formula	symmetry	system	theory	remark	result
thermal atomic layer deposition of TiN from TiI₄ followed by N₂H₄ on the mixed N/Ti-terminated TiN(100) surface	-	doses: 10 Pa for 2 s then 100 Pa for 10 s, with 5 s purges	a mean-field microkinetic model on optB88-vdW//rev-vdW-DF2 (worse than guessing on published processes)	this model missed its lab check; the model lacks some of a nitride's states, so a lack of growth may be false; no growth of TiN; that may be false, as this functional puts deposition too far uphill	net N atom uptake per ALD cycle at 400 °C 0.00 atoms/nm²; net Ti atom uptake per ALD cycle at 400 °C 0.00 atoms/nm²
silicon (111) surface with one OH bonded to every outermost atom	-	C atom (in CH3; bonded to 3 H, and to Si of the surface) of reacted InMe3 (split into C2H7InO (with OH from the slab, with no bond to the surface) and CH3 (on Si)), surface coverage 0.87 nm⁻²	r2SCAN on r2SCAN+rVV10 geometries	an idealized termination; other products may be lower	atoms-in-molecules (AIM) charge on C in the ground state -0.75 e; Bader charge on core-ionised C, counting the hole's positive charge -1.41 e; adsorbate's uptake of Bader electrons in response to core ionisation (overstates the charge transfer) 0.27
gaseous Cr(CO)5(NH3)	-	name: amminepentacarbonylchromium	binary-encounter-Bethe (BEB) theory on G0W0 levels//ωB97X-D3(BJ)	not checked against measurements	total electron-impact ionization cross section at 8 eV 0.200 Å²; total electron-impact ionization cross section at 10 eV 0.930 Å²; total electron-impact ionization cross section at 12 eV 1.60 Å²; total electron-impact ionization cross section at 15 eV 2.78 Å²; total electron-impact ionization cross section at 20 eV 6.89 Å²; total electron-impact ionization cross section at 30 eV 14.0 Å²
first transition state in the aqueous cleavage of the Si-Si bond of SiH2(OH)-SiH3 (a cluster model of silicon) by HF with H3O⁺	-	3 further explicit waters, etchant at 1 mol/L, its parts already together, associative path; at this point: Si-F forms and 3 H transfers	ωB97M-V/SMD//B3LYP-D4	-	Wiberg bond order between the central Si and the leaving Si 0.97; intrinsic atomic orbital (IAO) charge on the Si center 0.84 e; IAO charge q(Si) of the leaving atom 0.36 e; Wiberg bond index (WBI) for the incipient Si–F bond 0.20
reaction Rh(cod)(Cp)* → Rh(cod)* + (Cp)* on Rh(211) precovered with 7.3 CO per nm²	-	1.78 nm² cell, cod: 1,5-cyclooctadiene	harmonic transition-state theory on optB88-vdW//rev-vdW-DF2	the same calculation in rev-vdW-DF2 missed its lab check on clean surfaces' barriers; may be too fast, as any rise to the separated fragments isn't counted	log10 of the reactive sticking probability at 300 °C, assuming no blocking by the layer 0.0
MgZnO2	Pmc21	Co on Mg's site, an ordered alloy	DFT-HSE06	less sure for a partly filled d or f shell; the host's gap may be too narrow; this method missed its lab check	(0/+1) level relative to the valence band maximum 1.63 eV; (0/+1) level's depth below the conduction band minimum 2.24 eV
adsorbate-free β-Si₃N₄(0001)	-	N atom (bonded to 2 C and Ta) of intact adsorbed Ta(NtBu)(NEt2)3, surface coverage 0.67 nm⁻²	r2SCAN ΔSCF on r2SCAN+rVV10 geometries	not checked against measurements; the surface is metastable, as it has a lower form	N 1s core-electron binding-energy shift compared with N bonded to 2 C and Ta in isolated gas-phase Ta(NtBu)(NEt2)3 1.36 eV; initial-state part of the N 1s shift (relative to N bonded to 2 C and Ta in gaseous Ta(NtBu)(NEt2)3) 2.36 eV; final-state (screening) part of the N 1s shift (relative to N bonded to 2 C and Ta in gaseous Ta(NtBu)(NEt2)3) -1.00 eV
CH₂CHCH₂-precovered Ir(111) (2.9 CH₂CHCH₂ per nm²) with adsorbed HCOO	-	cell cross-section 1.03 nm^2	rev-vdW-DF2	this method missed its lab check on clean surfaces	formation energy relative to H₂O(g), CH₄(g) and H₂(g) 1.09 eV; ΔΔE_ads vs. clean surface (positive = weaker binding) -0.02 eV
wurtzite GaN	No. 186	pair made of a substitutional Cd impurity at the Ga site and a N vacancy, energetically preferred configuration in each charge state	DFT-HSE06	not checked against measurements	formation energy change ΔE_form of the defect in charge state 0 for a -1.5% hydrostatic change in cell volume 51 meV; formation energy change ΔE_form of the defect in charge state 0 for a +1.5% hydrostatic change in cell volume -62 meV; strain-induced shift in formation energy under -2% in-plane biaxial strain on (001), charge state q = 0 32 meV; strain-induced shift in formation energy under +2% in-plane biaxial strain on (001), charge state q = 0 -120 meV; change in defect formation energy at -1% strain under uniaxial stress along [100] for charge state 0, most favorable orientation 0 meV; change in defect formation energy at +1% strain under uniaxial stress along [100] for charge state 0, most favorable orientation -37 meV
RuAl(110) with 1.0 Cl per nm² on its terrace	-	etch step *RuCl + *Cl → RuCl2(g) (the Ru is an adatom, and takes Cl from the terrace), 1.00 nm^2 surface supercell	r2SCAN+rVV10	not checked against measurements; a higher saddle may lie on the way; a lower path may exist; r2SCAN+rVV10's magnetism here may be an artefact	barrier height 0.78 eV; Ea,rev (from the adsorbed products) 0.45 eV
Al	No. 225	adsorbed H* on the (111) facet, H adsorbed in a threefold fcc hollow at the close-packed B step (triangular microfacet), coordinated to 2 Al in the terrace and 1 at the step base, one adsorbate every 8.5 Å along the step, unreconstructed stepped (332) with 13.1 Å wide terraces	DFT-PBEsol	-	z − z(unrelaxed step edge) -1.38 angstrom; lateral distance from the unrelaxed step edge (positive towards the lower terrace) 2.58 angstrom; closest H-Al contact 1.89 angstrom
B3-type AlN with cation-site occupancies of 8.33% B and 8.33% Y	-	fully relaxed Al₄₀B₄Y₄N₄₈ supercell, one special quasi-random structure	DFT (LDA)	not checked against measurements	energy relative to the wurtzite-type (B4) structure 46.3 meV per formula unit
NiSi	No. 62	randomly distributed substitutional Ag on Ni sites, 6.2 defects per 100 lattice sites, i.e. 12% of the Ni sublattice, static lattice, directionally averaged	LDA + Kubo-Greenwood on PBEsol geometries	the extrapolation to zero broadening is over 20% unsure	residual (zero-temperature) resistivity 9.8 μΩ·cm; ratio of residual resistivity ρ0 to defect content 1.6 μΩ cm per % of sites
cubic CaF₂	-	pair made of a substitutional O impurity at the F site and a substitutional Y impurity at the Ca site, energetically preferred configuration in each charge state	DD-r2SCAN	not checked against measurements	(0/+1) level relative to the valence band maximum 5.75 eV; ∂(ε(+1/0) − E_VBM)/∂P -12 meV/GPa; pressure coefficient of the (+1/0) transition level relative to the conduction band, as depth below the CBM 83 meV/GPa
α-cristobalite SiO2(101) with 4.9 single silanols per nm²	-	band of the O-H stretch of OH bonded to Hf and Zr (one mode per cell) at the reacting site after the step Hf-O-H* + Zr(NMe2)4 → Hf-O-Zr(NMe2)3* + HNMe2 (earlier: HfCl4 binds at O-H and loses Cl as HCl, then H2O replaces the grafted group's Cl with OH, releasing HCl (three times)), 1.6 nm² cell	r2SCAN+rVV10	such values missed their lab check in r2SCAN+rVV10; the product may have lower forms	ω_harm 3835 cm-1; Morse estimate of the anharmonic vibrational wave number 3647 cm-1; harmonic frequency of the deuterated isotopologue (D replacing H) 2793 cm-1
luzonite-type AlGa₃As₄	-	Mn interstitial, chemically ordered alloy	DD-RSH-CAM	a lower state may be missing; a less sure level; may be too deep; less sure for a partly filled d or f shell; this method missed its lab check	(+1/+2) level relative to the valence band maximum 1.52 eV; (+1/+2) level's depth below the conduction band minimum 0.37 eV; (0/+1) level relative to the valence band maximum 1.76 eV; (0/+1) level's depth below the conduction band minimum 0.14 eV
OH⁻-induced splitting of GeH₂(SiH₃)-SiH₃ (SiGe model cluster) at its Ge–Si bond under aqueous conditions	-	no-adduct direct mechanism, +1 explicit H2O, 1 M etchant	B3LYP-D4/C-PCM	this method missed its lab check; with so few waters the barrier may be far off; ωB97M-V's barriers for Ge and SiGe are far above those from measured etch rates	free-energy increase ΔG at 25 °C between the two states identified by ωB97M-V as setting the barrier 97.1 kJ mol⁻¹
indium on the hafnium site near the interface of a-HfO₂ on a-In₂O₃	-	distance to interface 1 = 0.4 Å, in a-HfO₂, O coordination number 6	DFT-r2SCAN	one site in one model; a metastable level in HSE06; not converged with the cell's size; the same calculation in HSE06 missed its lab check	Fermi level above the amorphous In₂O₃ VBM at which charge states 0 and -1 have equal formation energy 0.54 eV
monoclinic HfO₂(-111), initially bare, with 1.5 HF per nm² added	-	recoil ejection of F from the surface, PKA: F with 1 F–Hf bond to the surface, depth from topmost atom: 0.07 Å, E_PKA = 8.014 eV, direction: outward normal, cell: 1.31 nm², temperature: 0 K, one trajectory	r2SCAN molecular dynamics	-	increase in potential energy at t = 6.14 fs 1.20 eV; increase in potential energy at t = 12.94 fs 2.60 eV; increase in potential energy at t = 19.26 fs 3.44 eV; increase in potential energy at t = 27.61 fs 4.22 eV; increase in potential energy at t = 36.56 fs 4.72 eV; increase in potential energy at t = 45.56 fs 5.03 eV
Au on Zr's site in amorphous Zr41Si11N48	-	mean over sites	DFT-r2SCAN	not checked against measurements; a learned potential made the glass; some hops differ from the host atom's; only 2 sites gave a value; sites were chosen for an easy hop of the host's atom	dopant–vacancy pair binding energy, adjacent Zr vacancy, positive if attractive -0.42 eV; activation energy of the vacancy hop relative to that of Zr itself (difference in barriers minus vacancy binding) -1.70 eV
zinc-blende InP	-	substitutional Tc impurity at the In site, total magnetic moment 2 μB for q = +2 and 1 μB for q = +1	DFT-HSE06	such values missed their lab check	E(q = +2, Req of q = +1) − E(q = +2, Req of q = +2) 0.11 eV; SHR in charge state +2, from the geometry of charge state +1 5.2; effective phonon energy ħΩ in charge state +2, along the +2/+1 configuration coordinate 18 meV; E(q = +1, Req of q = +2) − E(q = +1, Req of q = +1) 0.11 eV; SHR in charge state +1, from the geometry of charge state +2 5.1; effective phonon energy ħΩ in charge state +1, along the +2/+1 configuration coordinate 19 meV
alpha-Al₂O₃	-	pair made of a substitutional Zn impurity at the Al site and an Al vacancy, charge -1, spin 3/2, about C1 symmetry, nucleus: Zn with 6 O at 1.93 to 2.18 Å, part of the defect, 4.69 Å from the atom with the most spin	DFT-HSE06	the ground state is unsure; the isotropic part lacks core polarization	⁶⁷Zn isotropic hyperfine interaction A_iso -9.80 MHz; ⁶⁷Zn anisotropic hyperfine constant b (A∥ = a + 2b) 1.90 MHz
ZnSe	No. 216	stretched along [110], otherwise unconstrained	DFT-r2SCAN	-	Zn-Se bond length (most elongated bond of this type) under a tensile strain of 27.5% 2.735 angstrom; Zn-Se bond length (most elongated bond of this type) under a tensile strain of 30% 2.765 angstrom; Zn-Se bond length (most elongated bond of this type) under a tensile strain of 32.5% 2.797 angstrom; Zn-Se bond length (most elongated bond of this type) under a tensile strain of 35% 2.828 angstrom
Cl diffusion along the Σ13 (431)[-111] symmetric tilt grain boundary in fcc Cu	-	-	DFT-PBEsol	the same calculation in r2SCAN missed its lab check	vacancy-mediated migration barrier of substitutional Cl on Cu sites along [-111], as an Cl–vacancy pair 1.27 eV; vacancy-mediated migration barrier of substitutional Cl on Cu sites along [2-57], as an Cl–vacancy pair 1.27 eV; Em^[2-57] (Cl interstitial/interstitialcy) 1.66 eV